Simulation summary

La2Pt3SnGe4 (space group P-4m2) by DFT (r2SCAN) => La 5d partial density of states at the Fermi level per eV per La atom 0.31, La 4f partial density of states at the Fermi level per eV per La atom 0.073, Pt 5d partial density of states at the Fermi level per eV per Pt atom 0.19, Sn 5s partial density of states at the Fermi level per eV per Sn atom 0.089, Sn 5p partial density of states at the Fermi level per eV per Sn atom 0.15, Ge 4s partial density of states at the Fermi level per eV per Ge atom 0.054
C8H4Cl2CuN2S4 (space group C2/m) by r²SCAN+rVV10 => μ0M 0.040 T, spin polarisation P(EF) -63 %
KAmNb4O12 (space group Amm2) by DFT (r2SCAN) => Am local moment 5.54 Bohr magnetons
Ga(HF2)F2 (space group C2/c) by r²SCAN+rVV10 => cell volume per atom 10.2 Å³/atom
C13H11ClF3NO2 (space group P-1) by r²SCAN+rVV10 => EFG Vzz (N) -7.76 ×10²¹ V/m², nitrogen electric field gradient (EFG) asymmetry parameter 0.08, absolute value of the nuclear quadrupole coupling constant of nitrogen 3.84 MHz, highest pure quadrupole resonance frequency of nitrogen 2.96 MHz, EFG Vzz (Cl) 36.6 ×10²¹ V/m², chlorine electric field gradient (EFG) asymmetry parameter 0.14
Sr8Y (space group I4/mmm) by DFT (r2SCAN) => magnetic moment per atom 0.06 Bohr magnetons per atom
GeIrS4 (space group C2/m) by r²SCAN+rVV10 => elastic constant C11 49.9 GPa, elastic constant C12 26.2 GPa, elastic constant C13 16.5 GPa, elastic constant C22 127 GPa, elastic constant C23 63.5 GPa, elastic constant C33 187 GPa
Y2MgCo2 (space group P4/mbm) by DFT (r2SCAN) => unscreened plasma energy of the conduction electrons 2.10 eV, lowest bare plasma energy over all polarisations 1.96 eV, energy of the lowest-lying plasmon 13.00 eV, negative of the ratio of the real to the imaginary part of the permittivity at 633 nm 0.13, solar energy absorption of an opaque layer 40 %, daylight transmittance of a 10 nm film 22 %
ordered Rb1.5Na0.5Te (space group Ibam) by r²SCAN+rVV10 => number of 4p electrons per rubidium atom in filled states 6.0, normalized first moment of the occupied Rb 4p projected density of states about the VBM -11.05 eV, number of 5s electrons per tellurium atom in filled states 1.8, normalized first moment of the occupied Te 5s projected density of states about the VBM -8.84 eV, number of 5p electrons per tellurium atom in filled states 5.3, normalized first moment of the occupied Te 5p projected density of states about the VBM -0.45 eV
α-KHoW2O8 by DFT (r2SCAN) (remark: 4f levels left out) => slope of Eg versus pressure 0.9 meV/GPa, theoretical derivative of the band gap with respect to ln V -0.09 eV, theoretical rate of change of the minimum vertical gap with the natural logarithm of volume 0.49 eV, K 104 GPa
LaScNi10 (space group Pmmm) by DFT (r2SCAN) => cell volume per atom 13.2 Å³/atom
Mn2Pd5Cu (space group I4/mmm) by DFT (r2SCAN) => incompressibility 161 GPa
Be2MnCl6 (space group C2/c) by r²SCAN+U => minimum Be–Cl interatomic distance 2.02 Å, minimum Mn–Cl interatomic distance 2.39 Å
KAgZrSe3 (space group Cmcm) by r²SCAN+rVV10 => minimum Ag–Se interatomic distance 2.55 Å, minimum Zr–Se interatomic distance 2.74 Å, minimum K–Se interatomic distance 3.26 Å
Mn2NiSi (space group I-4m2) by DFT (r2SCAN) => EFG Vzz (Ni) 1.49 ×10²¹ V/m², nickel electric field gradient (EFG) asymmetry parameter 0.00, absolute value of the nuclear quadrupole coupling constant of nickel 5.86 MHz, highest pure quadrupole resonance frequency of nickel 2.93 MHz, EFG Vzz (Si) 0.92 ×10²¹ V/m², silicon electric field gradient (EFG) asymmetry parameter 0.00
KCd4As3 (space group R-3m) by r²SCAN+rVV10 => mean atoms-in-molecules (AIM) basin volume for K 21.2 Å³, mean atoms-in-molecules (AIM) basin volume for Cd 22.7 Å³, mean atoms-in-molecules (AIM) basin volume for As 31.6 Å³